DFT results

Task: estimate the r2SCAN+rVV10 result for a surface Hf atom (bonded to 6 O, and to Cl of the adsorbate; 1.3 Å below the adsorbate-free surface's top heavy atom) beside intact adsorbed AlMe2Cl on bare monoclinic-phase HfO2 (-111) substrate (adsorbed at a surface density of 0.76 × 10¹⁴ per cm²).
Answer: shortest Hf–O bond length 2.08 Å, longest Hf-O bond distance 2.19 Å and Hf–Cl bond length to the adsorbate 2.68 Å